Computed values

Crystal; Symmetry; Theory; Result
C8H5F3OS; P21/c; r2SCAN+rVV10; formation energy -0.5 eV/atom
Ir4Si5; P21/m; r2SCAN; "mean Bader charge (Ir) -1.67 e; mean Bader charge (Si) 1.33 e"
Ca4Cu5Sn3; Cm; r2SCAN; formation energy -0.4 eV/atom
Ti4Mn2In5; P2/m; r2SCAN; "shear modulus 55.5 GPa; Young's modulus 136 GPa; Poisson ratio 0.23; density 6.99 g/cm³; hydrostatic bulk modulus 82.4 GPa; universal anisotropy index 0.24"
Zn4CuNi3; I4/mmm; r2SCAN; resistivity times mean free path along worst axis 11.8 ×10⁻¹⁶ Ω m²
Pd6WMg; P4/mmm; r2SCAN; volume 15 Å³/atom
Ga2Mg4Y; P42/mnm; r2SCAN; "reflectance (450 nm) 57 %; reflectance (550 nm) 63 %; reflectance (633 nm) 63 %; reflectance (650 nm) 63 %"
Cu3Pt2Lu; R3m; r2SCAN; "mean Bader charge (Lu) 1.77 e; mean Bader charge (Pt) -0.92 e; mean Bader charge (Cu) 0.02 e"